DFT results

CaLaBi$_6$ in P4/mmm by r2SCAN+rVV10 => absorptive part of the interband relative permittivity at 3 eV 12, absorptive part of the interband relative permittivity at 5 eV 5.3
La2ScAu3Ga4 in P-4m2 by r2SCAN => absorptive part of the interband relative permittivity at 3 eV 11, absorptive part of the interband relative permittivity at 5 eV 7.8
ScCu$_6$Au$_6$ in Immm by r2SCAN => absorptive part of the interband relative permittivity at 0.5 eV 163, absorptive part of the interband relative permittivity at 0.75 eV 75, absorptive part of the interband relative permittivity at 1 eV 39, absorptive part of the interband relative permittivity at 1.25 eV 20, absorptive part of the interband relative permittivity at 1.5 eV 14, absorptive part of the interband relative permittivity at 2 eV 14
Rh$_2$GeAs in Pmc2$_1$ by r2SCAN => absorptive part of the interband relative permittivity at 0.5 eV 3.6, absorptive part of the interband relative permittivity at 0.75 eV 7.9, absorptive part of the interband relative permittivity at 1 eV 13, absorptive part of the interband relative permittivity at 1.25 eV 20, absorptive part of the interband relative permittivity at 1.5 eV 22, absorptive part of the interband relative permittivity at 2 eV 22
Y$_{11}$Zn$_4$Al$_9$ in Cmmm by r2SCAN => absorptive part of the interband relative permittivity at 3 eV 15, absorptive part of the interband relative permittivity at 5 eV 6.1
Heusler Co2ZrSn in Fm-3m by r2SCAN => absorptive part of the interband relative permittivity at 3 eV 28, absorptive part of the interband relative permittivity at 5 eV 12
Sr$_2$RhAgN in P4/mmm by r2SCAN => absorptive part of the interband relative permittivity at 0.5 eV 4.6, absorptive part of the interband relative permittivity at 0.75 eV 2.7, absorptive part of the interband relative permittivity at 1 eV 6.0, absorptive part of the interband relative permittivity at 1.25 eV 14, absorptive part of the interband relative permittivity at 1.5 eV 19, absorptive part of the interband relative permittivity at 2 eV 11
Pt$_9$CuSn$_2$ in P4/mmm by r2SCAN => absorptive part of the interband relative permittivity at 3 eV 18, absorptive part of the interband relative permittivity at 5 eV 6.5
YbOs$_2$Si$_2$ in I4/mmm by r2SCAN => absorptive part of the interband relative permittivity at 3 eV 10, absorptive part of the interband relative permittivity at 5 eV 8.9
SrPd$_3$P in P4/nmm by r2SCAN => absorptive part of the interband relative permittivity at 0.5 eV 29, absorptive part of the interband relative permittivity at 0.75 eV 24, absorptive part of the interband relative permittivity at 1 eV 23, absorptive part of the interband relative permittivity at 1.25 eV 18, absorptive part of the interband relative permittivity at 1.5 eV 21, absorptive part of the interband relative permittivity at 2 eV 18
MnNi8 in I4/mmm by r2SCAN => absorptive part of the interband relative permittivity at 3 eV 14, absorptive part of the interband relative permittivity at 5 eV 4.7
MnPd$_4$In$_3$ in P4/mmm by r2SCAN => absorptive part of the interband relative permittivity at 3 eV 8.3, absorptive part of the interband relative permittivity at 5 eV 7.4
Mg$_2$SbSe in R$\bar{3}$m by r2SCAN => absorptive part of the interband relative permittivity at 3 eV 2.5, absorptive part of the interband relative permittivity at 5 eV 12
ScTiTa$_2$C$_4$ in P2/m by r2SCAN => absorptive part of the interband relative permittivity at 3 eV 14, absorptive part of the interband relative permittivity at 5 eV 11
Ca$_2$MgGaN in P4/mmm by r2SCAN => absorptive part of the interband relative permittivity at 0.5 eV 24, absorptive part of the interband relative permittivity at 0.75 eV 18, absorptive part of the interband relative permittivity at 1 eV 20, absorptive part of the interband relative permittivity at 1.25 eV 15, absorptive part of the interband relative permittivity at 1.5 eV 5.8, absorptive part of the interband relative permittivity at 2 eV 3.4
LaYAgAu in F$\bar{4}$3m by r2SCAN => absorptive part of the interband relative permittivity at 0.5 eV 51, absorptive part of the interband relative permittivity at 0.75 eV 43, absorptive part of the interband relative permittivity at 1 eV 31, absorptive part of the interband relative permittivity at 1.25 eV 16, absorptive part of the interband relative permittivity at 1.5 eV 11, absorptive part of the interband relative permittivity at 2 eV 7.8
Mg3Au3Ga2 in C2/m by r2SCAN => absorptive part of the interband relative permittivity at 3 eV 6.2, absorptive part of the interband relative permittivity at 5 eV 3.0
YbIn$_3$ in Pm$\bar{3}$m by r2SCAN => absorptive part of the interband relative permittivity at 3 eV 6.4, absorptive part of the interband relative permittivity at 5 eV 4.9
La$_2$Ir$_2$CuSi$_3$ in Amm2 by r2SCAN => absorptive part of the interband relative permittivity at 3 eV 13, absorptive part of the interband relative permittivity at 5 eV 10
Ca$_4$YTe$_5$ in I4/mmm by r2SCAN+rVV10 => absorptive part of the interband relative permittivity at 3 eV 3.0, absorptive part of the interband relative permittivity at 5 eV 7.8
Pt$_2$InSn in Pmmn by r2SCAN => absorptive part of the interband relative permittivity at 0.5 eV 21, absorptive part of the interband relative permittivity at 0.75 eV 9.1, absorptive part of the interband relative permittivity at 1 eV 9.3, absorptive part of the interband relative permittivity at 1.25 eV 15, absorptive part of the interband relative permittivity at 1.5 eV 18, absorptive part of the interband relative permittivity at 2 eV 9.3
Cu$_8$Au$_4$In in Pmm2 by r2SCAN => absorptive part of the interband relative permittivity at 3 eV 7.8, absorptive part of the interband relative permittivity at 5 eV 5.0
MgPt$_5$Ga in P4/mmm by r2SCAN => absorptive part of the interband relative permittivity at 0.5 eV 51, absorptive part of the interband relative permittivity at 0.75 eV 63, absorptive part of the interband relative permittivity at 1 eV 40, absorptive part of the interband relative permittivity at 1.25 eV 26, absorptive part of the interband relative permittivity at 1.5 eV 24, absorptive part of the interband relative permittivity at 2 eV 20
Ba$_2$Pd$_4$CuGa$_3$ in P$\bar{4}$m2 by r2SCAN => absorptive part of the interband relative permittivity at 3 eV 8.4, absorptive part of the interband relative permittivity at 5 eV 4.4
SrRhSi$_2$ in R$\bar{3}$m by r2SCAN => absorptive part of the interband relative permittivity at 3 eV 5.4, absorptive part of the interband relative permittivity at 5 eV 5.7
Mg$_{14}$ZnAlO$_{16}$ in Pmmm by r2SCAN => absorptive part of the interband relative permittivity at 0.5 eV 0.00, absorptive part of the interband relative permittivity at 0.75 eV 0.00, absorptive part of the interband relative permittivity at 1 eV 0.00, absorptive part of the interband relative permittivity at 1.25 eV 0.00, absorptive part of the interband relative permittivity at 1.5 eV 1.2, absorptive part of the interband relative permittivity at 2 eV 1.7
KY$_2$Ti$_2$O$_5$S$_2$ in P4/mmm by r2SCAN => absorptive part of the interband relative permittivity at 0.5 eV 0.49, absorptive part of the interband relative permittivity at 0.75 eV 0.63, absorptive part of the interband relative permittivity at 1 eV 0.56, absorptive part of the interband relative permittivity at 1.25 eV 1.3, absorptive part of the interband relative permittivity at 1.5 eV 4.6, absorptive part of the interband relative permittivity at 2 eV 0.12
SrZn$_2$Al$_4$ in Cmmm by r2SCAN => absorptive part of the interband relative permittivity at 0.5 eV 51, absorptive part of the interband relative permittivity at 0.75 eV 39, absorptive part of the interband relative permittivity at 1 eV 37, absorptive part of the interband relative permittivity at 1.25 eV 44, absorptive part of the interband relative permittivity at 1.5 eV 45, absorptive part of the interband relative permittivity at 2 eV 28
Y8As3PSe3 in R-3m by r2SCAN+rVV10 => absorptive part of the interband relative permittivity at 3 eV 6.7, absorptive part of the interband relative permittivity at 5 eV 7.7
Sc$_6$MgBi$_2$ in P$\bar{6}$2m by r2SCAN => absorptive part of the interband relative permittivity at 0.5 eV 54, absorptive part of the interband relative permittivity at 0.75 eV 26, absorptive part of the interband relative permittivity at 1 eV 17, absorptive part of the interband relative permittivity at 1.25 eV 19, absorptive part of the interband relative permittivity at 1.5 eV 22, absorptive part of the interband relative permittivity at 2 eV 11
Mg$_2$Pd$_6$Ag in P4$_2$/mnm by r2SCAN => absorptive part of the interband relative permittivity at 0.5 eV 64, absorptive part of the interband relative permittivity at 0.75 eV 71, absorptive part of the interband relative permittivity at 1 eV 43, absorptive part of the interband relative permittivity at 1.25 eV 31, absorptive part of the interband relative permittivity at 1.5 eV 25, absorptive part of the interband relative permittivity at 2 eV 17
BaCuAg in P-6m2 by r2SCAN => absorptive part of the interband relative permittivity at 3 eV 6.9, absorptive part of the interband relative permittivity at 5 eV 3.9